Calculated properties

## Pt3Cu3Al2 (Pmmm)
r2SCAN meta-GGA results
calculated band gap: 0.00 eV

## monoclinic C7H7CuNO6 (No. 15)
r2SCAN+rVV10 results
stiffness matrix element C46: -1.1 GPa

## cubic ZrCoCuIn (No. 216)
r2SCAN meta-GGA results
imaginary part of the interband dielectric function at 3 eV: 14
imaginary part of the interband dielectric function at 5 eV: 11

## NpO2Br2 (I4/mmm)
r2SCAN+rVV10 results
closest Np–O contact distance: 2.03 Å
closest Np–Br contact distance: 2.63 Å

## triclinic PdCrF6 (No. 2)
r2SCAN+U results
Pugh's ratio B/G: 1.52
vl: 4.46 km s⁻¹
shear sound velocity: 2.64 km s⁻¹
average sound speed v_avg: 2.93 km s⁻¹
T_Debye: 381 K
κ_min: 1.0 W m-1 K-1

## Sc2Ru (I4/mmm)
r2SCAN meta-GGA results
stiffness matrix element C11: 234 GPa
stiffness matrix element C12: 31.4 GPa
stiffness matrix element C13: 55.3 GPa
stiffness matrix element C33: 91.9 GPa
stiffness matrix element C44: 47.4 GPa
stiffness matrix element C66: 36.2 GPa

## orthorhombic CrPS3 (No. 62)
HSE06 hybrid DFT results
calculated band gap: 1.38 eV

## rhombohedral Y4PSe2 (No. 166)
r2SCAN+rVV10 results
E_f: -1.76 eV per atom

## tetragonal Ti2CoNi (No. 123)
r2SCAN meta-GGA results
3d-projected local density of states at the Fermi level per eV per titanium atom: 0.99
3d-projected local density of states at the Fermi level per eV per cobalt atom: 0.21
3d-projected local density of states at the Fermi level per eV per nickel atom: 0.59

## monoclinic GeAsTe3 (No. 11)
r2SCAN+rVV10 results
remark: metallic, and in good metals electrons carry most of the heat
κe at 300 K (Wiedemann–Franz, r2SCAN): 5.2 W m-1 K-1
Pugh's ratio B/G: 2.16
vl: 2.97 km s⁻¹
shear sound velocity: 1.59 km s⁻¹
average sound speed v_avg: 1.77 km s⁻¹
T_Debye: 173 K
κ_min: 0.37 W m-1 K-1

## NiRhIr2 (Pmm2)
r2SCAN meta-GGA results
density of states at the Fermi energy: 0.96 per eV per atom

## tetragonal LiCeF5 (No. 88)
r2SCAN meta-GGA results
calculated smallest valence-to-conduction band separation at the same k-point: 2.77 eV

## trigonal WMo2Se2S4 (No. 156)
r2SCAN+rVV10 results
ab-plane hole mass: 0.53 m₀

## orthorhombic Ca2CuP (No. 38)
r2SCAN meta-GGA results
maximum ρλ over the transport axes: 92.9 ×10⁻¹⁶ Ω m²

## MnInCrO4 (Imma)
r2SCAN+U results
electron effective mass: 0.37 m₀

## tetragonal Ba2Ag4AuZn3 (No. 115)
r2SCAN meta-GGA results
imaginary part of the interband dielectric function at 3 eV: 3.9
imaginary part of the interband dielectric function at 5 eV: 3.9

## monoclinic Eu2Pt2In (No. 15)
r2SCAN meta-GGA results
density of states at the Fermi energy: 0.65 per eV per atom

## rhombohedral Sr3CdPdO6 (No. 167)
r2SCAN meta-GGA results
average volume of strontium atoms by Bader partitioning: 16.1 Å3
average volume of cadmium atoms by Bader partitioning: 15.8 Å3
average volume of palladium atoms by Bader partitioning: 10.5 Å3
average volume of oxygen atoms by Bader partitioning: 13.4 Å3

## monoclinic Bi2FeTiO6 (No. 14)
r2SCAN+U results
per-atom electron population of the occupied Bi(6s) states: 1.8
band center ε_6s − E_VBM of occupied Bi states: -9.08 eV
per-atom electron population of the occupied Bi(6p) states: 1.3
band center ε_6p − E_VBM of occupied Bi states: -4.90 eV
per-atom electron population of the occupied Fe(3d) states: 6.2
band center ε_3d − E_VBM of occupied Fe states: -3.35 eV

## monoclinic ZnBrF (No. 14)
r2SCAN+rVV10 shifted to the HSE06 gap results
refractive index extrapolated to infinite wavelength: 1.66
electronic dielectric constant: 2.75
real part of the complex refractive index at 589 nm: 1.68
zero-frequency electronic birefringence Δn(0): 0.145
Δn at 589 nm: 0.157
Abbe value: 37

## orthorhombic ScMoB2 (No. 38)
r2SCAN meta-GGA results
per-atom electron population of the occupied Sc(3d) states: 1.9
mean energy of the filled scandium 3d states measured from the Fermi level: -2.18 eV
per-atom electron population of the occupied Mo(4d) states: 5.1
mean energy of the filled molybdenum 4d states measured from the Fermi level: -2.51 eV
per-atom electron population of the occupied B(2p) states: 2.5
mean energy of the filled boron 2p states measured from the Fermi level: -3.81 eV

## cubic In7Sb (No. 225)
r2SCAN meta-GGA results
Re(ε) at 633 nm: -40
imaginary part of the relative permittivity at 633 nm: 24

## orthorhombic Pd2InSn (No. 59)
r2SCAN meta-GGA results
4d-projected local density of states at the Fermi level per eV per palladium atom: 0.24
5s-projected local density of states at the Fermi level per eV per indium atom: 0.085
5p-projected local density of states at the Fermi level per eV per indium atom: 0.43
5s-projected local density of states at the Fermi level per eV per tin atom: 0.081
5p-projected local density of states at the Fermi level per eV per tin atom: 0.65

## monoclinic Ni3Zn (No. 12)
r2SCAN meta-GGA results
ħω_p (intraband, unscreened): 5.80 eV
lowest of the three principal unscreened plasma energies: 5.55 eV
lowest plasmon frequency: 11.18 eV
plasmonic quality factor −ε1/ε2 at 633 nm: 0.59
absorptance averaged over the solar spectrum in the opaque limit: 31 %
luminous transmittance of a 10 nm thick film: 25 %

## orthorhombic Rb3CdPb4 (No. 59)
r2SCAN meta-GGA results
per-atom electron population of the occupied Pb(6p) states: 2.9
mean energy of the filled lead 6p states measured from the Fermi level: -2.15 eV

## orthorhombic Na2CaZnAs2 (No. 26)
r2SCAN meta-GGA results
distance to the convex hull: 0.0 meV per atom
E_coh: 2.74 eV per atom
density: 3.81 g/cc

## Ag7O8(NO3) (Fmm2)
r2SCAN meta-GGA results
density of states at the Fermi energy: 0.40 per eV per atom

## orthorhombic Na3NpO4(OH)2 (No. 43)
r2SCAN meta-GGA results
average volume of sodium atoms by Bader partitioning: 8.9 Å3
average volume of neptunium atoms by Bader partitioning: 13.6 Å3
average volume of oxygen atoms by Bader partitioning: 17.8 Å3
average volume of hydrogen atoms by Bader partitioning: 2.4 Å3

## monoclinic Ca3NiPd (No. 11)
r2SCAN meta-GGA results
average volume of calcium atoms by Bader partitioning: 16.5 Å3
average volume of nickel atoms by Bader partitioning: 28.1 Å3
average volume of palladium atoms by Bader partitioning: 47.0 Å3

## monoclinic Ba2CoMnAl2F14 (No. 15)
HSE06 hybrid DFT results
calculated smallest valence-to-conduction band separation at the same k-point: 5.22 eV

## NaMo6Cl13 (P-1)
r2SCAN with spin–orbit coupling results
SOC-induced valence-band spin splitting: 0.00 meV
valence-band spin-splitting coefficient α: 0.00 eV Å
SOC-induced conduction-band spin splitting: 0.00 meV
linear spin-splitting coefficient of the conduction band: 0.00 eV Å

## orthorhombic La5RuAg2 (No. 55)
r2SCAN meta-GGA results
average La Bader charge: 1.03 e
average Ru Bader charge: -2.05 e
average Ag Bader charge: -1.56 e